First-principles data

Crystal; Case; Theory; Remark; 0 K thermochemical threshold energy [eV]
gas-phase dissociative ionization e⁻ + TiMe3 → TiMe2⁺ + CH3 + 2 e⁻; -; PBE0-D3(BJ)//ωB97X-D3(BJ); not checked against measurements; 9.35
gas-phase dissociative ionization e⁻ + HfCl2(NEtMe) → HfCl2 + NEtMe⁺ (rearranged) + 2 e⁻; -; ωB97M-V//ωB97X-D3(BJ); not checked against measurements; 9.10
dissociative ionization of gaseous MnCl by electron impact to give Mn + Cl⁺ + 2 e⁻; -; B2GP-PLYP-D3(BJ)//ωB97X-D3(BJ); not checked against measurements; 16.29
gas-phase dissociative ionization e⁻ + GeF4(thf) → GeF3(thf) + F⁺ + 2 e⁻; thf: tetrahydrofuran; PBE0-D3(BJ)//ωB97X-D3(BJ); not checked against measurements; 22.51